First-principles data

With PBEsol+DMFT, we obtain for a neutral iron vacancy (V_Fe) (site 1 of 3) in Fe₃PtAl₄ (P4/mmm) (supercell of 32 atoms) a maximum long-time d-shell magnetic moment in the paramagnetic phase of 0.885 Bohr magnetons and a largest instantaneous d-shell magnetic moment of 1.764 Bohr magnetons.

With SevenNet-0 (machine-learned potential), we obtain for NiPdAuZn₃ (I4/mmm) (remark: doubtful: it relaxed to a cell whose proportions differ from the given one's by over 8%) a V/N of 14.2 A^3/atom.

Calculations on BaCuSn (C2/m) with LDA yield a softest optical mode frequency at q = 0 (negative if unstable) of 38.04 cm-1.

Calculations on BaCaCdAs₂ (Cmc2₁) with r2SCAN+D3(BJ)-ATM yield a formation enthalpy of -1.20 eV atom⁻¹.

Calculations on a neutral H interstitial in Nb3Ru (Fm-3m) (32-atom cell) with AM05 yield a DOS within ~0.4 eV of EF of 0.579 states/eV per atom.

With mTASK, we obtain for platinum substituting for scandium (Pt_Sc) in wolframite-type ScTaO₄ (P2/c) (25% Pt-doped) a total magnetic moment per cell of 1 Bohr magnetons and a highest spin moment of any atom of 0.634 Bohr magnetons.

Calculations on TiCrIr₆ (P4/mmm) with r2SCAN yield a lattice constant a of 5.415 Å and a lattice parameter c of 3.829 Å.

With HSE06, we obtain for Zn substituting for Al in ZrCuAl2 (P4/mmm) (1 in 16) a DOS within ~0.4 eV of EF of 0.315 states/eV per atom.

Calculations on a (001)-oriented Ba₂SnBi₂ surface (Immm) (film thickness 10.2 Å) with PBEsol yield a DOS within ~0.2 eV of EF of 0.531 states/eV per atom.

With LAK, we obtain for Cs3KAg4F12 (P422) (remark: doubtful: it includes the strain energy of another functional's geometry) an enthalpy of mixing ΔH_mix from the I4/mcm end members CsAgF₃ and KAgF₃ of 1.115 meV atom⁻¹.

With PBEsol, we obtain for SrZnO2 (Cmcm) (remark: doubtful) a mh* (harmonic average over directions) of 1.084 m₀.

Calculations on a neutral oxygen vacancy (V_O) (site 2 of 6) in angelellite (Fe₄As₂O₁₁) (supercell of 34 atoms) with r2SCAN+rVV10 (remark: not the ground state) yield a total magnetic moment per cell of 40 Bohr magnetons and a highest spin moment of any atom of 4.039 Bohr magnetons.

Calculations on the (100) surface of YPtZnAl2 (I4mm) (12.2 Å film) with LDA (remark: doubtful: it includes the strain energy of another functional's geometry) yield a surface energy per unit area of 1.63 J m⁻².

With MACE-MPA-0 (machine-learned potential), we obtain for MgIn₂P₂ (P6₃/mmc) an incompressibility of 58 GPa.

Calculations on the (110) surface of Ag4Zn5Al (P4/mmm) (3.9 Å film) with PBEsol (remark: doubtful) yield a DOS within ~0.2 eV of EF of 0.300 states/eV per atom.

With r2SCAN+rVV10, we obtain for niobium substituting for cobalt (Nb_Co) in Mn₂CoAl (F-43m) (substitution level 1/8) (remark: doubtful) a ΔE_sub of 0.86 eV.